Computed values

As_Sb× in a sheet of SbAsO₃ (30-site supercell, all Δμ = 0 relative to the elemental phases) was studied in r²SCAN, where its defect formation enthalpy ΔH_f equals 0.40 eV. The (001) surface of ScGaO3 (C2/c) (10.6 Å film) was studied in TM, where its ionization potential equals 6.32 eV.